Q: What does r²SCAN+rVV10 give for V5Te4 in C2/m?
A: The shear modulus is 34 GPa and the tensile modulus is 85 GPa.

Task: estimate the r²SCAN result for Nb3Te in Pm-3n.
Answer: shear modulus 93 GPa and tensile modulus 237 GPa

Task: estimate the r²SCAN result for Th2NiSi3 in Fmmm.
Answer: shear modulus 85 GPa and tensile modulus 209 GPa

Task: estimate the r²SCAN result for orthorhombic Al3Hf2 in Fdd2.
Answer: shear modulus 76 GPa and tensile modulus 188 GPa

Task: estimate the r²SCAN result for tetragonal Au2SrSe2 in I4_1/amd.
Answer: shear modulus 9 GPa and tensile modulus 25 GPa

Q: What does r²SCAN+rVV10 give for KIn4 in I4/mmm?
A: The shear modulus is 17 GPa and the tensile modulus is 44 GPa.

Q: What does r²SCAN+rVV10 give for monoclinic ErSb24As7S48 in Cm?
A: The shear modulus is 17 GPa and the tensile modulus is 41 GPa.

Q: What does r²SCAN give for ScFeCo2 in R-3m?
A: The shear modulus is 55 GPa and the tensile modulus is 147 GPa.

Q: What does r²SCAN give for Nb14S5 in Pnma?
A: The shear modulus is 88 GPa and the tensile modulus is 230 GPa.

Task: estimate the r²SCAN result for cubic RhNi4Nb in F-43m.
Answer: shear modulus 124 GPa and tensile modulus 319 GPa

Task: estimate the r²SCAN result for triclinic WPd15Se32 in P-1.
Answer: shear modulus 28 GPa and tensile modulus 72 GPa

Q: What does r²SCAN give for orthorhombic InBaAs in Pnma?
A: The shear modulus is 23 GPa and the tensile modulus is 58 GPa.

Q: What does r²SCAN give for cubic NiNb3 in Pm-3n?
A: The shear modulus is 84 GPa and the tensile modulus is 219 GPa.

Q: What does r²SCAN give for TaNiAl in Amm2?
A: The shear modulus is 115 GPa and the tensile modulus is 287 GPa.

Task: estimate the r²SCAN result for Cu8Ag in I4/mmm.
Answer: shear modulus 50 GPa and tensile modulus 135 GPa

Task: estimate the r²SCAN result for Sc3Sb2Se in C2/m.
Answer: shear modulus 46 GPa and tensile modulus 114 GPa

Task: estimate the r²SCAN+rVV10 result for orthorhombic InHgBa3 in Cmcm.
Answer: shear modulus 11 GPa and tensile modulus 27 GPa

Q: What does r²SCAN give for monoclinic ordered Sc2Se2.5S0.5 in C2/m?
A: The shear modulus is 32 GPa and the tensile modulus is 79 GPa.

Task: estimate the r²SCAN+rVV10 result for Nb3Zn3N in Fd-3m.
Answer: shear modulus 114 GPa and tensile modulus 285 GPa

Task: estimate the r²SCAN result for orthorhombic KGe3P3 in Pmc2_1.
Answer: shear modulus 15 GPa and tensile modulus 39 GPa

Task: estimate the r²SCAN result for PbCu2SiS4 in P3221.
Answer: shear modulus 27 GPa and tensile modulus 70 GPa

Q: What does r²SCAN give for tetragonal Rh4La2P3 in I-4m2?
A: The shear modulus is 64 GPa and the tensile modulus is 168 GPa.

Q: What does r²SCAN give for tetragonal MgCs3F5 in P4/mmm?
A: The shear modulus is 15 GPa and the tensile modulus is 40 GPa.

Task: estimate the r²SCAN result for tetragonal Mo6Ta in I4/mmm.
Answer: shear modulus 125 GPa and tensile modulus 323 GPa